DFT results

Task: estimate the DFT (PBEsol) result for Sr2GaNbO6 (space group I4/m).
Answer: bulk modulus B_0 171 GPa

Task: estimate the PET-OMat-S (machine-learned potential) result for Zr4SnSiGe2 (space group Cm).
Answer: bulk modulus B_0 116 GPa

Q: What does DFT (PBEsol) give for Ni4Au2CuAgPb8 (space group C2/m)?
A: The bulk modulus B_0 is 84 GPa.

Task: estimate the PET-OMat-S (machine-learned potential) result for Ag3PdLa4 (space group P4/mmm).
Answer: bulk modulus B_0 52 GPa

Task: estimate the DFT (PBEsol) result for ScZr3O (space group Pm-3m).
Answer: bulk modulus B_0 125 GPa

Q: What does SevenNet-0 (machine-learned potential) give for Ir3Cr (space group P63/mmc)?
A: The bulk modulus B_0 is 304 GPa.

Q: What does DFT (PBEsol) give for Co2AgAl (space group P-6m2)?
A: The bulk modulus B_0 is 140 GPa.

Task: estimate the PET-OMat-S (machine-learned potential) result for Sn6CuAu3Pd2 (space group C2/m).
Answer: bulk modulus B_0 81 GPa

Task: estimate the r2SCAN meta-GGA result for Zn4Pd3AgBa2 (space group C222).
Answer: bulk modulus B_0 58 GPa

Q: What does DFT (PBEsol) give for Nb2MoGe2 (space group P4/mbm)?
A: The bulk modulus B_0 is 202 GPa.

Task: estimate the DFT (PBEsol) result for Pd5Ag3Pt2Nb2 (space group Cm).
Answer: bulk modulus B_0 196 GPa

Task: estimate the HSE06 hybrid DFT result for ordered Sr0.75Ca0.25O (space group Pm-3m).
Answer: bulk modulus B_0 97 GPa

Q: What does DFT (PBEsol) give for Nb10Ti (space group C2/m)?
A: The bulk modulus B_0 is 175 GPa.

Q: What does PET-MAD-S 1.6 (machine-learned potential) give for InZr6Hf (space group P-6m2)?
A: The bulk modulus B_0 is 86 GPa.

Task: estimate the DFT (PBEsol) result for Mo3Nb2 (space group R-3m).
Answer: bulk modulus B_0 240 GPa

Q: What does DFT (PBEsol) give for CdZn3Hg2S2Se4 (space group P1) (remark: doubtful: it relaxed to a cell whose proportions differ from the given one's by over 8%)?
A: The bulk modulus B_0 is 61 GPa.

Q: What does PET-OMAD-S (machine-learned potential) give for Cu6Ca6AsP3Sb2 (space group P-6)?
A: The bulk modulus B_0 is 74 GPa.

Q: What does SevenNet-0 (machine-learned potential) give for Sc4SiSe3 (space group I4/mmm)?
A: The bulk modulus B_0 is 75 GPa.

Q: What does rVV10 give for In2Te5(I) (space group Cc)?
A: The bulk modulus B_0 is 21 GPa.

Q: What does PET-OMat-S+D3(BJ) (machine-learned potential) give for Ti4CdMg3N8 (space group P1)?
A: The bulk modulus B_0 is 142 GPa.

Task: estimate the PET-MAD-S 1.6+D3(BJ) (machine-learned potential) result for AlInBaTe4 (space group P4/nbm).
Answer: bulk modulus B_0 24 GPa

Q: What does HSE06 hybrid DFT give for ZrTa4Nb3N8 (space group P3m1)?
A: The bulk modulus B_0 is 350 GPa.

Task: estimate the HSE06 hybrid DFT result for RhLiNa2H6 (space group Fm-3m).
Answer: bulk modulus B_0 43 GPa

Q: What does PET-OMAD-S (machine-learned potential) give for SnWS3Te (space group Imm2)?
A: The bulk modulus B_0 is 26 GPa.

Task: estimate the DFT (PBEsol) result for Zn5CuAg4 (space group P4/mmm).
Answer: bulk modulus B_0 118 GPa

Q: What does EAM (force field) give for Ni3Co (space group R-3m)?
A: The bulk modulus B_0 is 179 GPa.

Q: What does MACE-MPA-0 (machine-learned potential) give for CuGdO3 (space group Pnma)?
A: The bulk modulus B_0 is 105 GPa.

Q: What does DFT (PBEsol) give for HgCaSrAs2 (space group Cmc21)?
A: The bulk modulus B_0 is 47 GPa.

Task: estimate the EAM (force field) result for Co3Ag2Cu3 (space group P3m1).
Answer: bulk modulus B_0 127 GPa

Q: What does DFT (PBEsol) give for Cu5Rh2 (space group C2/c)?
A: The bulk modulus B_0 is 197 GPa.

Task: estimate the PET-OMAD-S (machine-learned potential) result for AlCuIrTi (space group F-43m).
Answer: bulk modulus B_0 179 GPa

Task: estimate the PET-OMat-S (machine-learned potential) result for Mo2AsP2 (space group Cm).
Answer: bulk modulus B_0 117 GPa